We ran PBE0-D3(BJ)//ωB97X-D3(BJ) on the gas-phase dissociative electron attachment e⁻ + Ni(CO)2(CNMe) → Ni(CO)(CNMe)⁻ + CO (CNMe: methyl isocyanide) (remark: not checked against measurements; the double hybrid and the other functionals disagree) and found that its 0 K thermochemical limit for the reaction is 0.96 eV.

When the reaction O-H* + AlMe2Cl → O-AlMeCl* + CH4 (first ligand exchange) on hydroxylated monoclinic HfO2(-111), with 2.3 terminal OH and 2.3 bridging OH per nm² (1.31 nm² supercell) is calculated with HSE06-D3(BJ)//r2SCAN+rVV10 (remark: not checked against measurements), the reactant E_ad (negative for exothermic adsorption) is -2.70 eV, the ΔE_rxn (separated reactants → separated products) is -3.57 eV, the reaction energy from separated reactants to separated products at the most favorable site found is -3.74 eV, the reaction energy ΔE from non-interacting reactants to adsorbed products, desorption not included is -3.70 eV and the energy cost of releasing the product molecule from the surface into the gas phase is 0.14 eV.

When an O atom (bonded to H and C) of intact adsorbed acetic acid on bare MgO(100) (coverage 0.71 per nm²) is calculated with r2SCAN+rVV10 (remark: at best metastable, as a reacted form is lower), the O–H bond length is 0.97 Å, the O–C bond length is 1.34 Å and the height relative to the topmost heavy atom of the surface before adsorption is 4.4 Å.

When polar orthorhombic (Pca21) Hf0.5Zr0.5O2 with V on 12.5% of the cation sites and N on 6.25% of the anion sites (relaxed lattice parameters and positions (zero stress), one Hf14Zr14V4O60N4 SQS, no configurational averaging) is calculated with hybrid DFT (HSE06) (remark: not checked against measurements; the polar phase is strongly distorted), the average high-frequency dielectric constant ε_∞ is 4.77.

When tetragonal (P42/nmc) HfO2 with La on 6.25% of the cation sites and Ta on 6.25% of the cation sites (stress-free, one quasi-random Hf28La2Ta2O64 cell) is calculated with DFT (r2SCAN) (remark: the same calculation in r2SCAN+rVV10 missed its lab check; the tetragonal cell is distorted, and is tetragonal only on average), the energy referenced to the polar Pca21 structure is 41.4 meV per formula unit.

We ran DFT-PBEsol on diffusion of the Sc self-interstitial along the coincidence interface of Al3Sc(111) with O-terminated α-quartz SiO2(0001) (periodic interface cell with 3:4 surface cells, 30° between the lattices, SiO2 strain 1.7% × 1.7%) (remark: the same calculation in r2SCAN missed its lab check; an idealized interface; metastable, as the host can rebuild around the defect; a path might leave an antisite behind; may depend on the cell's width; the defect's lowest form includes an antisite, and might come apart; a lower structure may exist) and found that its migration barrier along the easiest direction, referenced to bulk is 1.21 eV and its migration barrier in the easiest direction minus the bulk's, plus the segregation energy is -3.37 eV.

We ran optB88-vdW//r2SCAN+rVV10 on the reaction Mo(MeCp)(CO)2(NO) → C8H6MoNO3* + H* (by C-H scission; Mo(MeCp)(CO)2(NO) = dicarbonyl(methylcyclopentadienyl)(nitrosyl)molybdenum) on bare Co(0001) (0.84 nm² cell) (remark: r2SCAN+rVV10 missed its lab check on barriers; other bonds change too) and found that its E_a from the adsorbed state is 1.24 eV and its saddle-point energy relative to the isolated reactants is -1.72 eV.

When a C atom (bonded to 3 H and C; C-C 1.53 Å; one of 2 alike) of intact adsorbed AlEt3 on bare Si(100), with buckled dimers (p(2×2)) (coverage 0.85 per nm²) is calculated with HSE06 ΔSCF on r2SCAN+rVV10 geometries (remark: not checked against measurements; at best metastable, as a reacted form is lower), the C 1s core-level shift with respect to C bound to 3 H and one C in gas-phase triethylaluminum is -1.43 eV.

We ran r2SCAN+rVV10 on (Zn, Si)-codoped w-AlN with Zn on 16.7% and Si on 16.7% of cation sites ((0001) film, biaxial strain ε = +3%, one Al32Zn8Si8N48 quasirandom cell, no domain walls) (remark: this method missed its lab check) and found that its clamped-film piezoelectric coefficient d33,f along the film normal is 5.65 pm/V.

We ran ωB97M-V/C-PCM//B3LYP-D4 on the aqueous oxidation of the Si-C bond of Si(OH)3-CH2SiH3 (a cluster model of SiC or SiCO) by H2O2 (3 extra explicit H2O, [etchant] = 1 M, multistep oxidation pathway) (remark: this method missed its lab check) and found that its free energy of the pre-reaction complex with respect to the isolated reactants at 25 °C is 15.3 kJ mol⁻¹, its Gibbs energy of the addition intermediate at 25 °C measured from the isolated reactants is 102.0 kJ mol⁻¹, its Gibbs energy of the second transition state relative to the separated reactants (C-O forms, Si-C breaks, O-O breaks and H transfer, 25 °C) is 166.0 kJ/mol and its free energy of the product complex with respect to the isolated reactants at 25 °C is -301.4 kJ mol⁻¹.

We ran r2SCAN-D4//ωB97X-D3(BJ) on the gas-phase dissociative electron attachment e⁻ + NbF5(AsH3) → NbF5⁻ + AsH3 (remark: not checked against measurements) and found that its 0 K thermochemical limit for the reaction is -1.19 eV.

When the reaction [C5H7O2]* + Mo(CO)6 → [C5H7O2]Mo(CO)5* + CO at a full inhibitor layer of acetylacetone (enol) (bound by Hacac → C5H7O2* + ½ H2; 2.7 per nm²) on bare W(110) surface (1.48 nm² supercell, gas pressure 10 Pa) is calculated with transition-state theory on r2SCAN+rVV10 (remark: not checked against measurements; with estimated vibrations), the log10 of the net rate per site in s⁻¹ at 150 °C, for this reaction in the absence of competing ones is -22.6, the log10 of the net rate per site in s⁻¹ at 250 °C, for this reaction in the absence of competing ones is -18.8 and the log10 of the net rate per site in s⁻¹ at 350 °C, for this reaction in the absence of competing ones is -16.1.

We ran r2SCAN-D4/SMD//B3LYP-D4 on the HF-assisted Ge-Si hydrolysis step in aqueous etching of SiGe (modeled by the GeH2(SiH3)-SiH3 cluster) (extra explicit H2O: 3, etchant: 1 mol/L, pathway: direct, no adduct) (remark: this method missed its lab check) and found that its free energy of the pre-reaction complex with respect to the isolated reactants at 25 °C is 29.6 kJ mol⁻¹, its Gibbs energy of the transition state relative to the separated reactants (Si-F forms, Ge-O forms, Ge-Si breaks and H transfer, 25 °C) is 177.2 kJ/mol and its free energy of the product complex with respect to the isolated reactants at 25 °C is 36.3 kJ mol⁻¹.

When double vacancy of adjoining Mo and S sites in an unsupported 2H-phase MoS2 monolayer is calculated with r2SCAN+rVV10+SOC (remark: such values missed their lab check), the (-1/-2) defect level above the top of the valence band is 2.02 eV, the (-1/-2) defect level below the bottom of the conduction band is -0.30 eV and the (-1/-2) charge transition level relative to the vacuum level is -4.10 eV.

We ran r2SCAN-D4/SMD//B3LYP-D4 with no outer waters on the aqueous equilibrium [SiO(OH)3]⁻ + H4SiO4 ⇌ [Si(H2SiO4)(OH)3]⁻ + H2O (ligand, in any protonation state: silicate) (remark: not checked against measurements, and ωB97M-V/SMD's mean absolute error on binding constants is 8.1 log units) and found that its base-10 logarithm of the equilibrium constant at 25 °C is 3.6.

When an N dangling bond (backed by three Al) with S in place of the N near the interface of Al2O3 on Al0.25Ga0.75N(0001) (at a depth of 1.3 Å in Al0.25Ga0.75N, measured from interface 2 between its N face (000-1) and Al2O3) is calculated with DFT (r2SCAN) (remark: one site in one model; not checked against measurements), the passivation reaction energy (negative if exothermic) exchanging atoms with orthorhombic S8 and N2 molecules (Fermi level at mid-gap of Al0.25Ga0.75N) is -0.86 eV.

We ran r2SCAN+rVV10//rev-vdW-DF2 on CHCHCCHCHO(ads) → CCHCCHCHO(ads) + H(ads) on the Ru(0001) surface (remark: the same calculation in rev-vdW-DF2 missed its lab check) and found that its E_a from the adsorbed reactant is 0.36 eV.

We ran RPBE + transition-state theory with r2SCAN vibrations on the Cu vacancy on Al-terminated C2/m CuAl(11-1) (lowest-energy (1×1) reconstruction found, cell with β = 125°) (remark: the same calculation in r2SCAN missed its lab check on pure metals' adatoms; a lower path may exist; another, rearranged cut of this plane is lower; this form of the face wouldn't be stable in equilibrium) and found that its log10 D of the defect itself, not weighted by its concentration, in cm²/s at 300 °C along [1-10] is -12.4.

We ran RPBE on r2SCAN+rVV10 geometries on Sn (single atom) / free-standing pristine 1L 1T-PtS2 (remark: not checked against measurements; a trap on the path costs more to leave) and found that its permeation barrier across the sheet, referenced to the landing site is 2.66 eV.

When the chlorine-terminated (100) surface of Si0.5Ge0.5 in the 2×1 reconstruction, each dimer atom singly capped, following adsorption of 19.6 oxygen atoms per square nanometer (1.23 nm² surface cell) is calculated with r2SCAN+rVV10 (remark: a rebuilt layer, which a real surface needn't reach; one random arrangement of the alloy), the broken back-bond count per simulation cell is 33.

When the unimolecular decomposition of the free SiF3(O2CH) cation to F + SiF2(O2CH)⁺ is calculated with ωB97M-V//ωB97X-D3(BJ) (remark: not checked against measurements), the fragmentation energy at 0 K is 2.66 eV.

We ran PBE0-D3(BJ)/SMD//B3LYP-D4 with no outer waters on the aqueous ligand substitution [VO2(OH)2]⁻ + C2H4O2 → [VO2(C2H3O2)(OH)]⁻ + H2O (ligand, in any protonation state: acetate) (remark: not checked against measurements, and ωB97M-V/SMD's mean absolute error on binding constants is 8.1 log units) and found that its base-10 logarithm of the equilibrium constant at 25 °C is -0.1.

When Pca2₁ HfO2 with 3.12% Sr on cation sites, compensated by vacancies on 1.56% of O sites ((111) film, +2% epitaxial strain, one Hf31SrO63 SQS supercell) is calculated with DFT (LDA) (remark: not checked against measurements), the lattice parameter a is 5.235 Å, the b-axis lattice parameter is 5.024 Å and the lattice parameter c is 5.052 Å.

When a single Ge adatom on bare Ge(100), with buckled dimers (p(2×2)) is calculated with DFT-PBEsol (remark: not checked against measurements), the ΔE_ads from the free atom (negative = exothermic) is -3.600 eV.